First-principles data

At the optB88-vdW+U+SOC level, Gd2VAsO8 (space group Pmma) (2 + 2 superlattice) (remark: doubtful) shows a hole eff. mass (directional harmonic avg.) of 1.681 m0.
According to DFT-HSE06, Ge₄HfNi₂Zr (space group P4mm) has an enthalpy of formation of -0.58 eV per atom.
At the HSEsol level, Ba₈GeP₂Pb (space group P4/mmm) (m/n superlattice, m = 2, n = 2) shows a DOS within ~0.4 eV of EF of 0.465 states/eV per atom.
At the rVV10 level, 3R-WSe2 (space group R3m) shows a shear modulus (VRH average) of 32.50 GPa, an aggregate Young's modulus Y (VRH) of 80.50 GPa, an elastic tensor component C11 of 176.2 GPa, an elastic tensor component C12 of 38.47 GPa, an elastic tensor component C13 of 16.68 GPa and an elastic tensor component C33 of 51.31 GPa. When WSe2 (P63/mmc) is measured, the Young's modulus is 258.6 GPa (monolayer).
At the optB86b-vdW level, B4 MgO shows an elastic tensor component C44 of 60.73 GPa, a Poisson's ratio (Hill) of 0.330, a longitudinal wave speed cL in a polycrystal of 7.891 km s⁻¹, a S-wave velocity of the polycrystalline material of 3.979 km s⁻¹ and a Debye temperature ΘD from the average sound velocity of 581.0 K. In experiments on MgO (Fm-3m), the longitudinal speed of sound is 9.32 km/s (293 K). In experiments on MgO (periclase, Fm-3m), the Debye temperature is 946 K (single crystal). In experiments on MgO (rock salt, Fm-3m), the Poisson's ratio is 0.18 (293 K) and the transverse speed of sound is 6.04 km/s (293 K, Hill average of single-crystal constants, resonance).
At the DFT-r2SCAN level, AlNbRu₂ (space group P4/mmm) shows a lattice parameter along the a axis of 4.306 Å, a c-axis length of 3.138 Å, a mass density of 9.188 g cm⁻³, a mean nearest-neighbour distance of 2.664 Å and an Al–neighbour distance averaged over the 8 closest atoms of 2.664 Å.
According to r2SCAN+D3(BJ), GaSbSe₂Te (space group R3m) has an enthalpy of formation of -0.30 eV per atom.
At the PET-OMat-S (machine-learned potential) level, Co2NiPtCu6 (space group Pm) shows an enthalpy of formation of 0.03 eV per atom.
According to DFT-r2SCAN, CaHLi₂P (space group Cmcm) has a mass density of 1.917 g cm⁻³, a mean nearest-neighbour distance of 2.132 Å, a lattice parameter along the a axis of 3.977 Å, a lattice constant b of 10.40 Å, a c-axis length of 7.197 Å and a Ca–neighbour distance averaged over the 17 closest atoms of 3.094 Å.
According to AM05, CoPd₃ (space group I4/mmm) has a calculated energy gap of 0.00 eV.
At the vdW-DF level, BiCoGaInLa (space group Pmmm) (m/n superlattice, m = 1, n = 1) shows a cell volume per atom of 26.5 Å³/atom.
According to MS-B86bl, HfO₆SnZn₂ (space group R3) (m/n superlattice, m = 2, n = 2) (remark: doubtful: it includes the strain energy of another functional's geometry) has an enthalpy of formation of -1.95 eV per atom.
At the DFT-r2SCAN level, GeTiZr (space group P4/nmm) shows a DOS within ~0.4 eV of EF of 0.775 states/eV per atom.
According to DFT-r2SCAN, CoNiPt₂ (space group Pmmm) (m/n superlattice, m = 4, n = 4) has a total magnetic moment per atom of 0.91 μB/atom.
At the r2SCAN50 level, BiBr₂SbSr₄ (space group P2₁/m) (m/n superlattice, m = 2, n = 2) shows a calculated energy gap of 3.24 eV.
According to DFT (LDA), HfTiO (space group P2/m) (1 + 1 superlattice) (remark: doubtful: it includes the strain energy of another functional's geometry) has an enthalpy of formation of -2.03 eV per atom.